Computed values

gaseous GeH2(iBu), name: dihydrido(isobutyl)germanium
functional: ωB97M-V//ωB97X-D3(BJ)
Ge 4p weight in the hole orbital created by vertical ionization: 72 %
Ge 4s weight in the hole orbital created by vertical ionization: 9 %
H 1s weight in the hole orbital created by vertical ionization: 9 %
C 2p weight in the hole orbital created by vertical ionization: 7 %
root-mean-square orbital radius r_rms of the electron removed by vertical ionization: 1.7 angstrom

aqueous conversion of [Cu(C3H4N2)2]⁺ (linear, singlet, ligand bound by 2 ring N, protonated at ring N ×2) to [Cu(C3H4N2)2(H2O)]⁺ (T-shaped, singlet, ligand bound by 2 ring N, protonated at ring N ×2), balanced by liquid water; ligand, in any protonation state: imidazole
functional: ωB97M-V/SMD//B3LYP-D4 with 12 explicit outer waters and a learned potential's vibrations
remark: not checked against measurements; unsure by about 10 kJ/mol
standard Gibbs free energy change at 25 °C: 1.0 kJ mol⁻¹

diamond cubic Si [Fd-3m], Cl on Si's site
functional: r²SCAN with HSE06 band edges
remark: a charge may not be stable
highest stable charge state: 2 e

Lu5Pt3 [P63/mcm], r²SCAN geometry
functional: GGA-PBEsol
Sharvin conductance per unit area through the (0001) plane: 0.500 ×10¹⁵ S/m²
Sharvin conductance per unit area through the (10-10) plane: 0.323 ×10¹⁵ S/m²
Sharvin conductance per unit area through the (11-20) plane: 0.324 ×10¹⁵ S/m²
Sharvin conductance per unit area through the (10-11) plane: 0.444 ×10¹⁵ S/m²

W native oxide, modeled as a-WO3 with 4.1 OH/nm², reaction RuCp2 → C10H9Ru* + H* (by C-H scission; RuCp2 = bis(cyclopentadienyl)ruthenium), in-plane cell area 1.46 nm²
functional: r²SCAN+rVV10
remark: not checked against measurements; one patch of a glass that a learned potential made
reaction energy from the separated reactants to the adsorbed products: 0.23 eV

aqueous conversion of [Cu(CN)(H2O)3] (roughly tetrahedral, singlet, ligand bound by 1 C) to [Cu(CN)(H2O)] (linear, singlet, ligand bound by 1 C), balanced by liquid water; ligand, in any protonation state: cyanide
functional: LC-ωPBE-D3(BJ)/SMD//B3LYP-D4 with no outer waters
remark: not checked against measurements
standard Gibbs free energy change at 25 °C: -12.9 kJ mol⁻¹

one Ir atom on a free-standing graphene monolayer with a divacancy and 4 substitutional O at its rim, at the site of strongest binding
functional: r²SCAN+rVV10
remark: a lower state that displaces an atom of the sheet isn't counted
out-of-plane distance from the center plane of the sheet: 0.36 angstrom
net Bader charge of Ir: 0.69 e
shortest Ir-C distance: 1.90 angstrom
shortest Ir-O distance: 1.95 angstrom

CH2CCHC on Co/Si-terminated CoSi(100) in the presence of preadsorbed silicon (13.7 × 10¹⁴ atoms/cm²), slab cell with a surface area of 1.17 nm²
functional: optB88-vdW//rev-vdW-DF2
remark: the same calculation in rev-vdW-DF2 missed its lab check on clean surfaces
formation energy relative to CH4(g) and H2(g): 4.77 eV
shift in adsorption energy vs. the clean surface (positive if weaker): -0.10 eV

clean (010)-oriented NiSi surface (Pnma convention, b shorter than a and c), Cl atom (bonded to Mo, and to Ni of the surface) of intact adsorbed MoO2Cl2, 0.89 nm⁻² coverage
functional: r²SCAN on r²SCAN+rVV10 geometries
remark: the thin slab distorts; the surface is metastable, as it has a lower form
Bader charge on Cl in the ground state: -0.52 e
Q_Bader of Cl (final state, incl. core-hole charge): -0.01 e
gain in QTAIM electron population of the adsorbate due to the core hole (exaggerates the charge transfer): 0.70

SiH3SiH2SiH2_ads → SiH3SiH2_ads + SiH2_ads step on the Ru/Si-terminated surface of CsCl-type RuSi(110)
functional: harmonic transition-state theory on rev-vdW-DF2
remark: this method missed its lab check on barriers; a bond is so stretched that an adsorbate may be little more than its pieces; the barrier may be too low, as DFT didn't follow the whole path
lg(k_rev/s⁻¹) at 300 °C, site-normalised, unit coverages: 6.9

As dangling bond (backed by one Al, one Ga and one In) near the interface of Al2O3 on As-terminated In0.5Ga0.5As(001), 1.1 Å into the In0.5Ga0.5As from interface 1, the upper As-terminated (001) face of In0.5Ga0.5As against Al2O3, total charge 0, reaction: among the atoms of As• + HF, a step that breaks F-H and forms As-H
functional: r²SCAN+rVV10
remark: one path at one site in one model; a more direct path may be much lower; not checked against measurements
relative energy of the transition state (zero: separated neutral dangling bond and HF gas molecule): -0.12 eV

β-trisilicon tetranitride [P63/m], Pd_Si, spin state with total moment 1 μB for defect charge -3 and 0 μB for defect charge -4
functional: DD-r²SCAN
remark: an unsure charge correction; such values missed their lab check
vertical emission energy for radiative capture of an electron by the defect in charge state -3: 0.20 eV
vertical optical ionization energy, electron to the conduction band, initial charge state -4: 3.01 eV
vertical emission energy for radiative hole capture at charge state -4: 3.95 eV
E_opt (vertical), hole photoionization to the valence band from charge -3: 6.75 eV

bare TiC(100), butanethiol adsorbed, 1.21 nm² cell
functional: RPBE//r²SCAN+rVV10
remark: not checked against measurements
E_ads of the molecule (negative = bound): 0.10 eV

the reaction Rh(C2H4)2(acac)* → Rh(C2H4)2* + acac* on Rh(111), acac: acetylacetonate
functional: rev-vdW-DF2
remark: this method missed its lab check; it probably has a faster way to split
activation energy from the adsorbed reactant: 0.45 eV
ETS relative to the gas-phase reactant: -2.02 eV

electron-impact ion-pair formation from gas-phase HfF2(NH2) giving HfF(NH2)⁺ and F⁻
functional: CCSD(T)//ωB97X-D3(BJ)
remark: not checked against measurements
0 K thermochemical threshold energy: 10.35 eV

monoclinic hafnium(IV) oxide, Bi_Hf
functional: DD-RSH-CAM
remark: spin-orbit coupling matters here, and is left out; this method missed its lab check
(+1/-1) level relative to the valence band maximum: 2.75 eV
(+1/-1) level's depth below the conduction band minimum: 4.04 eV

SiF2* on Mo(321)
functional: optB88-vdW//rev-vdW-DF2
remark: the same calculation in rev-vdW-DF2 missed its lab check
binding energy to the surface (negative if bound): -2.87 eV
formation energy (gas-phase references: HF, SiH4, H2): -4.06 eV

unsupported (101) nanosheet comprising 6 cationic layers of t-ZrO2 (P42/nmc), orientation given for a 3.6 × 3.6 × 5.2 Å bulk cell, uncapped, aluminum doping in the second cation plane, 2 Al in place of Zr with 1 oxygen vacancy per 45 Å² cell
functional: LDA on r²SCAN+rVV10 geometries
remark: not checked against measurements
solution energy E_sol with respect to α-alumina and monoclinic ZrO2: 0.811 eV per Al
change in E_vac(dopant side) − E_vac(far side) due to doping: -0.72 eV

H + PtCl2(CO)2 → HCl + PtCl(CO)2 (abstraction, gas phase)
functional: transition-state theory with Eckart tunneling on r²SCAN-D4//ωB97X-D3(BJ)
remark: not checked against measurements; in ωB97M-V at 300 °C it's limited by collisions, so only an upper bound; overstated, as the saddle lies below the reactants; strong spin-orbit coupling is left out
log10 rate constant (cm3 molecule-1 s-1, 100 °C, high-P limit): -8.7
log10 rate constant (cm3 molecule-1 s-1, 200 °C, high-P limit): -8.6
log10 rate constant (cm3 molecule-1 s-1, 300 °C, high-P limit): -8.6
log10 rate constant (cm3 molecule-1 s-1, 400 °C, high-P limit): -8.5

N in place of one W atom in the top plane of the W(100) surface, N relaxes off the site
functional: rev-vdW-DF2
remark: this method missed its lab check on pure metals; metastable, as the impurity lies over 1 eV lower away from the site
energy change on replacing one tungsten atom with nitrogen drawn from gaseous NH3 less 3/2 H2, the removed atom going to solid tungsten: -0.39 eV
segregation energy E_seg with respect to the same type of site at a depth of 4.6 Å (negative if this site is favoured): -3.16 eV

HfCl4 on NH-terminated TiN(111), with 1 ML NH in the next-layer N sites, intact molecule, surface coverage 1.08 nm^-2
functional: r²SCAN+rVV10
remark: an idealized termination
deformation energy of the surface: 1.08 eV
adsorbate deformation energy: 3.41 eV
interaction energy between the deformed adsorbate and the deformed surface: -6.12 eV
nonlocal dispersion contribution to the adsorption energy: -0.68 eV
ΔZPE of adsorption: 0.02 eV
maximum harmonic frequency of the adsorbate: 301 cm⁻¹

near-interface V_S, amorphous SiO2 on 1L MoS2, 1.5 Å inside the 1L-MoS2 from interface 2, site with 3 bonds to Mo
functional: HSE06+D3(BJ)
remark: one site in one model; the defect moves or rebonds away from this site
spin-only total magnetic moment of the supercell, charge state +2: 0.00 Bohr magnetons
smallest Mo-Mo interatomic distance across the vacant site (charge state +2): 3.30 angstrom

gaseous CoOBr2⁺, quintet, rearranged, cation of: dibromooxocobalt
functional: ωB97X-D3(BJ)
harmonic vibrational frequency of mode 1 of 6 (ascending order): 26 cm⁻¹
harmonic vibrational frequency of mode 2 of 6 (ascending order): 80 cm⁻¹
harmonic vibrational frequency of mode 3 of 6 (ascending order): 106 cm⁻¹
harmonic vibrational frequency of mode 4 of 6 (ascending order): 265 cm⁻¹
harmonic vibrational frequency of mode 5 of 6 (ascending order): 423 cm⁻¹
harmonic vibrational frequency of mode 6 of 6 (ascending order): 829 cm⁻¹

α-quartz SiO2 [P3221], Hg on Si's site, charge -2, atom: O with 1 Si at 1.56 Å and 1 Hg at 2.25 Å, 2.2 Å from the defect
functional: HSE06 ΔSCF on r²SCAN geometries
remark: such values missed their lab check
O 1s core-level shift relative to the perfect crystal: -4.75 eV